Simulation summary

We ran PBEsol on Pt$_{2}$AlGe [Pmc2$_{1}$] (remark: doubtful: the cell and its end members may not have kept one structure) and found that its energy of mixing from PtGe and PtAl in the Pnma structure is -20.91 meV/atom.